- MgPtAgZn (F-43m): r2SCAN meta-GGA states at the Fermi level 0.30 per eV per atom
- LaCoIrGe2 (I-4m2): r2SCAN meta-GGA states at the Fermi level 0.54 per eV per atom
- SrAuIn4 (Cmcm): r2SCAN meta-GGA states at the Fermi level 0.27 per eV per atom
- BaCuZn (P6_3/mmc): r2SCAN meta-GGA states at the Fermi level 0.69 per eV per atom